CrTi2CN2 (space group Immm), neutral point defect N(i), supercell of 30 atoms / DFT-PBEsol / D(E) averaged from about 0.4 eV below to about 0.4 eV above EF 0.452 states/eV per atom / near-EF spin polarization 12.68 % / total magnetic moment per cell 5.789 Bohr magnetons / maximum site-projected spin moment 1.709 Bohr magnetons
Zn3Ni8Zr (space group P3m1), neutral point defect V(Zn) (next to 12 Ni and 4 Zn), supercell of 36 atoms / DFT (LDA) / D(E) averaged from about 0.4 eV below to about 0.4 eV above EF 1.081 states/eV per atom
ThAsS (space group P4/nmm), neutral point defect C(i), supercell of 24 atoms / SG4 / D(E) averaged from about 0.4 eV below to about 0.4 eV above EF 0.258 states/eV per atom
In2YBa (space group P4/mmm) / r²SCAN+SOC / D(E) averaged from about 0.4 eV below to about 0.4 eV above EF 0.607 states/eV per atom
W4Rh5Zn (space group P4/mmm), Ag substituting for Rh (site 2 of 3), 10% Ag / DFT-HSE06 / D(E) averaged from about 0.4 eV below to about 0.4 eV above EF 0.385 states/eV per atom
purple plague (AuAl2) (space group Fm-3m), Hf substituting for Au, 6.25% Hf / DFT-HSE06 (remark: doubtful: the k-mesh, or the interpolation on it, may be too coarse) / D(E) averaged from about 0.4 eV below to about 0.4 eV above EF 0.262 states/eV per atom
W3Nb5 (space group P4/mmm), neutral point defect W(Nb) (site 2 of 3), supercell of 32 atoms / DFT-PBEsol / D(E) averaged from about 0.4 eV below to about 0.4 eV above EF 0.849 states/eV per atom
Zn3Pd2Ti (space group P4mm), neutral point defect V(Pd) (next to 4 Pd, 1 Ti and 9 Zn), supercell of 24 atoms / DFT-PBEsol / D(E) averaged from about 0.4 eV below to about 0.4 eV above EF 0.588 states/eV per atom / near-EF spin polarization 3.94 % / total magnetic moment per cell 1.889 Bohr magnetons / maximum site-projected spin moment 0.593 Bohr magnetons
Ag2CaSr2 (space group P4/mbm), neutral point defect Ag(Ca), supercell of 30 atoms / BEEF-vdW / D(E) averaged from about 0.4 eV below to about 0.4 eV above EF 0.660 states/eV per atom
Sn2BaGe2 (space group I4/mmm), point defect Ca(Ba), 1-in-5 replacement / optB88-vdW / D(E) averaged from about 0.4 eV below to about 0.4 eV above EF 0.442 states/eV per atom
Rh2CaO6 (space group P-31m) / DFT-PBEsol / D(E) averaged from about 0.4 eV below to about 0.4 eV above EF 0.771 states/eV per atom / near-EF spin polarization 5.34 % / maximum site-projected spin moment 0.445 Bohr magnetons
ZnRh6Ir (space group P4/mmm), neutral point defect V(Rh) (next to 8 Rh and 4 Zn), supercell of 32 atoms / DFT-r2SCAN / D(E) averaged from about 0.4 eV below to about 0.4 eV above EF 1.046 states/eV per atom